Computed values

reaction Ir(hfac)(CO)2* + H* → Ir(CO)2* + Hhfac* on Ir(111), Hhfac: hexafluoroacetylacetone (enol), hfac: hexafluoroacetylacetonate by optB88-vdW//rev-vdW-DF2 (remark: the same calculation in rev-vdW-DF2 missed its lab check; the saddle is only one stage's, and another may be higher; DFT didn't follow the whole path) → activation barrier from the separately adsorbed reactants 1.05 eV
N2 adsorbed on Si-terminated tetragonal MoSi2(112) precovered with 16.9 Si per nm², 1.24 nm² cell by optB88-vdW//rev-vdW-DF2 (remark: the same calculation in rev-vdW-DF2 missed its lab check on clean surfaces; the surface itself rearranges; the layer rearranges into a lower form than its reference; the layer has a lower arrangement that the search missed) → adsorption energy (negative if bound) -0.18 eV, change in adsorption energy from the clean surface (positive if weaker) -0.02 eV
interstitial hydrogen in amorphous InGaZnO4 quenched at 270 K/ps, simulation cell of 168 atoms, sample ID 5, Fermi level at the conduction band bottom, energies vs. ½H2 by r2SCAN (remark: a learned potential made the glass; not checked against measurements; includes a lasting rearrangement of the glass) → formation energy at the most stable site (charge -1, as a hydroxyl beside two trapped electrons) -0.81 eV
gaseous CH3CH(CH3)NCCHNC(CH3)CH3, 10 Pa in N2 diluent (100 Pa) by unimolecular rate theory on CCSD(T)//PBE0-D3(BJ) (remark: the same calculation in ωB97M-V missed its lab check on main-group rates; faster routes may be missing) → log10 of an upper bound on the total one-step unimolecular decomposition rate in s⁻¹ (100 °C) -5.2, log10 of an upper bound on the total one-step unimolecular decomposition rate in s⁻¹ (200 °C) 0.3, log10 of an upper bound on the total one-step unimolecular decomposition rate in s⁻¹ (300 °C) 3.7, log10 of an upper bound on the total one-step unimolecular decomposition rate in s⁻¹ (400 °C) 5.7, temperature at which an upper bound on the total one-step unimolecular decomposition rate reaches 0.01 s⁻¹ 150 °C
Pd (single atom) / free-standing pristine 1L 1T-ZrS2 by r²SCAN+rVV10 (remark: this method missed its lab check) → binding energy (at its deepest site, against the free atom, positive if bound) 3.95 eV, energy relative to bulk Pd (at its deepest site) 0.49 eV
the gas-phase dissociation SeO2Br2 → SeO2Br + Br by ωB97M-V//ωB97X-D3(BJ) (remark: not checked against measurements) → bond dissociation energy at 0 K 1.37 eV
amorphous ternary oxide containing indium and gallium in a mole ratio of 1 to 1, O atom (of a hydroxyl; neighbours Ga at 1.90 Å (which has 4 O), Ga at 1.90 Å (4 O); H at 1.002 Å; 1.0 Å from the defect) at an O vacancy holding two H (charge +2; as one H on metal and a hydroxyl; the missing O was bonded to 1 In and 2 Ga; nearest metals In at 2.0 Å, Ga at 2.2 Å, Ga at 2.2 Å, Ga at 3.2 Å and In at 3.3 Å) by HSE06 on r²SCAN geometries (remark: such values missed their lab check; a learned potential made the glass; the structure isn't a minimum in HSE06) → quadrupole coupling C_Q of ¹⁷O 6.18 MHz, field-gradient asymmetry η 0.29
α-cristobalite SiO2(101) with 4.9 single Si-OH groups per nm², etch step (*O)SiF3 + HCl(g) → *OH + SiClF3(g) (HCl breaking the last Si-O back bond; once the site has reacted with 2 HF), surface unit cell of 1.63 nm² by HSE06-D3(BJ)//r²SCAN+rVV10 (remark: r2SCAN+rVV10 missed its lab check on barriers) → activation barrier (from the adsorbed state) 1.48 eV, transition-state energy (relative to the separated reactants) 0.99 eV, reverse barrier (from the adsorbed products) 0.87 eV
the aqueous cleavage of the Si-O bond of Si(CH3)3-OH (a cluster model of a low-k organosilicate) by F⁻, 3 further explicit waters, etchant at 1 mol/L, associative path by B3LYP-D4/C-PCM (remark: this method missed its lab check) → Gibbs energy rise at 25 °C (between the two points that set ωB97M-V's barrier) 103.9 kJ/mol
gas-phase ion-pair formation e⁻ + In(dmae) → In⁺ + dmae⁻ + e⁻, dmae: 2-dimethylaminoethoxo by CCSD(T)//ωB97X-D3(BJ) (remark: not checked against measurements) → thermochemical threshold energy at 0 K 7.87 eV
4H-SiC in P63mc, Al on Si's site, 4H polytype, charge 0, spin 1/2, on the hexagonal site of Si, about C1 symmetry, nucleus: Si with 4 C at 1.85 to 1.90 Å, 1.85 Å from the atom with the most spin, mean of 2 alike by HSE06 (remark: the cell is far too small for this state; sensitive to the k-mesh; the isotropic part lacks core polarization) → principal ²⁹Si hyperfine value (smallest in size) 11.0 MHz, principal ²⁹Si hyperfine value (middle in size) 11.7 MHz, principal ²⁹Si hyperfine value (largest in size) 12.0 MHz
CuAl in C2/m, (100) surface plane, outer planes as cut: Cu/Al/Al/Cu at depths of 0.0/0.9/1.2/1.3 Å, axes: 12.1 × 4.1 × 6.9 Å by optB88-vdW//rev-vdW-DF2 (remark: not checked against measurements) → surface energy 1.62 J/m2
polar orthorhombic (Pca21) HfO2 with Al on 12.5% of the cation sites and compensating vacancies on 3.12% of the O sites, (001) film at -2% biaxial strain, one quasi-random Hf28Al4O62 cell, single domain, axis 1 the long one and 3 along the polarization as counted from fluorite by LDA (remark: not checked against measurements; a more distorted form of the stress-free polar phase is lower) → elastic constant C11 360 GPa, elastic constant C22 388 GPa, elastic constant C33 388 GPa, elastic constant C23 133 GPa, elastic constant C13 98 GPa, elastic constant C12 166 GPa
silicon (amorphous, hydrogenated, 10 at.% H, cell formula H12Si108), one triplet O2 molecule, at rest in the lowest-energy site of one cell, centered 2.8 Å from the nearest atom of the pristine glass, shortest contact O–Si 2.49 Å by r²SCAN+rVV10 (remark: a learned potential made the glass; the search can miss sites where the gas takes an electron or reacts; for the intact gas, which may also react with the glass; the gas is partly an ion, which semilocal DFT favours; some of the gas's spin passes to the glass) → Bader charge of the molecule -0.54 e, share of the free molecule's spin that stays on it 0.71, bond length in the molecule 1.284 Å, largest displacement of an atom of the glass 0.10 Å, strain energy of the glass 0.03 eV
the gas-phase dissociative ionization e⁻ + CoCp(CO)(N2) → CoCp(N2) + CO⁺ + 2 e⁻ by ωB97M-V//ωB97X-D3(BJ) (remark: not checked against measurements; a ground state's spin is unsure) → thermochemical threshold energy at 0 K 15.15 eV
F at the (10-12)[1-210] symmetric tilt grain boundary in hcp Ru, substituting for Ru, 2.92 solute atoms per nm² by LAK + Landauer transport (remark: the same calculation in r2SCAN missed its lab check on pure metals' clean boundaries) → specific resistance added to the clean boundary's 0.143 fΩ m², specific resistance 0.692 fΩ m², mean electron reflection probability 54.7 %, Landauer conductance per area 0.7902 ×10¹⁵ S/m²
cuprite (red copper oxide), point defect Zn_{i} by r²SCAN with HSE06 band edges (remark: a lower state may be missing; the guest may have taken a host atom's site; spin-orbit coupling matters here, and is left out) → transition level above valence band (+2/+1) 0.65 eV, transition level below conduction band (+2/+1) 1.38 eV
amorphous In2O3, O atom (bonded to 4 In; 2.98 Å from the defect) (the higher in shift of 2 such) at an O vacancy holding one H (charge +1; as H on metal; the missing O was bonded to 3 In; nearest metals In at 2.3 Å, In at 2.7 Å, In at 2.8 Å, In at 2.8 Å and In at 3.6 Å) by r2SCAN (remark: not checked against measurements; a learned potential made the glass; without the cell's charged background, about 0.2 eV higher per unit of positive charge; with the core hole its sign may differ) → initial-state O 1s binding-energy shift (relative to its element's mean in the defect-free film) 0.26 eV, initial-state O 1s binding-energy shift (relative to the same atom without the defect) -0.05 eV
a-InGaZnO (In:Ga:Zn = 4:2:3), O atom (bonded to 3 In and 1 Zn; 1.89 Å from the defect) at interstitial H (charge +1; as a hydroxyl; nearest metals Zn at 2.4 Å, In at 2.4 Å, In at 2.7 Å, In at 2.8 Å and In at 3.0 Å) by LAK on r²SCAN geometries (remark: such values missed their lab check; a learned potential made the glass) → quadrupole coupling C_Q of ¹⁷O -2.17 MHz
elemental silicon-I, point defect Tl_{Si}, charge 0, spin 1/2, about C3v symmetry, nucleus: Si with 3 Si at 2.32 to 2.35 Å and 1 Tl at 2.53 Å, 4.14 Å from the atom with the most spin, mean of 3 alike by DD-PBE0 on HSE06 geometries (remark: probably depends on the cell's size) → net spin on the atom (in its Voronoi cell) 0.022 electrons
bare TiN(100) versus amorphous Si3N4 with 4.3 NH2 and 4.3 NH per nm², initial uptake of tricarbonyl(2,3-dimethylbutadiene)ruthenium after the inhibitor trimethoxy(propyl)silane (100 Pa; a full layer wherever it stays), precursor at 10 Pa by transition-state theory on optB88-vdW//r²SCAN+rVV10 (no better than guessing on published processes) (remark: r2SCAN+rVV10 missed its lab check on sticking probabilities; first steps on ideal surfaces, not a film's selectivity; one patch of a glass that a learned potential made; the slab has a lower form; this approach missed its lab check on selectivity) → log10 of the uptake rate on TiN(100) over that on Si3N4 (250 °C) 12.3, log10 of the uptake rate on TiN(100) over that on Si3N4 (350 °C) 10.6
gaseous C3H8, name: propane by B2GP-PLYP-D3(BJ)//ωB97X-D3(BJ) → vertical ionization energy 11.86 eV, adiabatic ionization energy 10.71 eV
gas-phase reaction P(OH) → P + OH by PBE0-D3(BJ) (remark: not checked against measurements) → bond dissociation enthalpy at 298 K 368.3 kJ/mol, reaction entropy at 298 K and 1 bar 104 J/(mol K)
individual O atom on a suspended single-layer h-BN membrane with an isolated boron monovacancy, at its landing site by r²SCAN+rVV10 → distance from the sheet's mid-plane 0.69 Å, Bader charge of O -0.34 e, magnetic moment in the PAW sphere of O 0.11 μB, shortest distance from the guest O to the sheet's N 1.45 Å, largest displacement of an atom of the sheet 0.72 Å, net spin moment 1 μB